First-principles data

| Formula | Symmetry | Case | Method | Result |
|---|---|---|---|---|
| Sn2SSe | Pmc21 | 2D sheet, 2 layers | rev-vdW-DF2 | average nearest-neighbor distance ⟨dNN⟩ 2.678 Å; thickness t measured between outermost atomic centres 8.631 Å; average spacing between neighboring layers 5.720 Å |
| Ta2Nb2AsP3 | Cm | - | DFT-PBEsol | E_f -1.0 eV/atom |